Simulation summary

HSE06 gives YZrTe [P4/nmm] (remark: doubtful: it includes the strain energy of another functional's geometry) a ΔH_f of -0.99 eV/atom.